Calculations on MnIr2Ga [Fm-3m] with RPA@PBEsol (remark: doubtful: it includes the strain energy of another functional's geometry) yield an enthalpy of formation of -0.42 eV per atom.